Computed values

lead niobium sulfide PbNb$_6$S$_{16}$ (Amm2), at 4 gigapascals by r2SCAN => calculated electronic band gap 0.00 eV
indium copper manganese sulfide In$_2$CuMnS$_4$ (Amm2) by PBEsol => volumetric mass density 4.529 g cm⁻³, mean NN distance 2.365 Å
tin chromium telluride Sn$_2$Cr$_3$Te$_8$ (C2/m) by PBEsol => volume per atom 27.8 Å³/atom
bismuth tungstate (Bi$_2$WO$_6$) (Aea2), biaxially strained by -3% in the (001) plane by PBEsol => directionally averaged hole effective mass (harmonic mean) 2.864 mₑ, strain energy E$_s$ 15.29 meV atom⁻¹, average in-plane normal stress (+ tensile, − compressive) -6.185 GPa
Fe-Co-Mn compound Fe$_4$CoMn$_4$ (I4/mmm) by r2SCAN => volumetric mass density 9.132 g cm⁻³, mean NN distance 2.419 Å, lattice constant a 7.295 Å, c 3.431 Å, mean distance d$_{avg}$ of the 12 nearest atoms from the Co site 2.424 Å
SnMn2F6 (P-31m) by PBEsol => volume per atom 14.8 Å³/atom
lead cadmium tin selenide PbCdSn$_2$Se$_4$ (Imma) by HSE12s => calculated electronic band gap 0.00 eV
cubic ScPb$_2$TaO$_6$ (Fm-3m) by r2SCAN => E$_{form}$ -2.58 eV/atom
Nb-Co compound Nb$_2$Co (P-3m1) by MGGAC => magnetization M 0.46 μB/atom
neptunium iridium silicide NpIr$_2$Si$_2$ (P4/nmm), +1.5% axial strain in the [001] direction by PBEsol (remark: not the ground state) => DOS near E$_F$ (about ±0.2 eV) 1.879 states/eV per atom, spin polarization around the Fermi energy 74.31 %, highest spin moment of any atom 3.309 μB, strain energy E$_s$ 2.385 meV atom⁻¹, uniaxial stress (tension positive) 2.976 GPa
vanadium nickel arsenide VNi$_5$As (P4/mmm) by PBEsol => calculated electronic band gap 0.00 eV
Ti4CoAu (P4/mmm) by r2SCAN => volume per atom 15.7 Å³/atom
barium chromium fluoride BaCrF$_6$ (R-3m), opposite spins on successive (10-11) layers by HSE06 => highest spin moment of any atom 1.942 μB
Ni-Al-Zn-Ga compound Ni$_3$AlZn$_2$Ga (C2/m), -2.4% biaxial strain parallel to (010), zero out-of-plane strain by PBEsol => DOS near E$_F$ (about ±0.2 eV) 0.478 states/eV per atom, strain energy E$_s$ 17.91 meV atom⁻¹, average in-plane normal stress (+ tensile, − compressive) -9.510 GPa
Si$_7$C (Pm), biaxially strained by +1% in the (100) plane by MACE-MPA-0 (machine-learned potential) => strain energy E$_s$ 1.758 meV atom⁻¹, average in-plane normal stress (+ tensile, − compressive) 1.574 GPa
15R-zinc sulfide by optPBE-vdW => energy per atom referenced to the P3m1 structure 1.29 meV atom⁻¹
HfTiGe$_2$O$_8$ (Imm2), biaxially strained by +0.75% in the (001) plane by PET-OMat-S (machine-learned potential) => strain energy E$_s$ 1.162 meV atom⁻¹, average in-plane normal stress (+ tensile, − compressive) 2.274 GPa
WMoSSe3 (Pm) by GW (G0W0@PBE) => calculated E$_g$ (direct) 1.577 eV
Ru-Co-Al compound Ru$_3$Co$_2$Al$_5$ (R-3m) by MACE-MPA-0 (machine-learned potential) => volume per atom 12.8 Å³/atom
NbAlCo (P63/mmc) by HSE06 => calculated electronic band gap 0.00 eV
copper silver molybdenum telluride CuAg$_3$Mo$_2$Te$_8$ (F222), biaxially strained by +2% in the (010) plane by LDA (remark: doubtful: the gap is so narrow that the bands may be crossed or inverted) => calculated electronic band gap 0.11 eV
Ba3MgTa2O9 (P-3m1) by LDA => m$_e$* 0.68 mₑ
neptunium cobalt silicide NpCo$_2$Si$_2$ (I4/mmm) by r2SCAN (remark: not the ground state) => magnetization M 0.79 μB/atom
Ba$_4$TiSn$_2$RuO$_{12}$ (R-3m) by PBEsol => E$_{form}$ -2.42 eV/atom
lanthanum bismuth telluride La$_2$BiTe (Cmme) by HSEsol => calculated electronic band gap 0.00 eV
Cr6WSi (Pm-3) by SevenNet-0 (machine-learned potential) => Voigt–Reuss–Hill shear modulus 54.20 GPa, isotropic Young's modulus in the Voigt–Reuss–Hill (VRH) scheme 150.7 GPa, elastic stiffness coefficient c$_{11}$ 319.2 GPa, elastic stiffness coefficient c$_{12}$ 184.4 GPa, elastic stiffness coefficient c$_{44}$ 46.82 GPa, isotropic Poisson ratio (VRH) 0.391
chromium cobalt fluoride CrCoF$_6$ (R-3) by CHGNet 0.3.0 (machine-learned potential) => volume per atom 12.6 Å³/atom
ordered inverse spinel zinc orthotitanate by HSE06 => calculated electronic band gap 4.12 eV [experiment: Zn2TiO4 (cubic inverse spinel, Fd-3m): optical gap = 3.44 eV (direct Tauc plot, phase assigned within multiphase powder, diffuse reflectance Tauc plot)]
Rb2K2Zn2SiGe (Cm), Cm order with 67% unlike pairs by HLE16 => directionally averaged hole effective mass (harmonic mean) 1.665 mₑ
hafnium niobium carbide Hf$_5$NbC$_3$ (P31m) by HSE06 => calculated electronic band gap 0.00 eV
Ca$_3$LaNP$_2$ (Immm) by HSE06 => calculated electronic band gap 1.46 eV
C4H12F4O2Se2Sn2 (P-1), at 1 GPa by PET-OMat-S+D3(BJ) (machine-learned potential) => minimum optical phonon frequency ω$_{min}$ at the Γ point (imaginary modes negative) 54.30 1/cm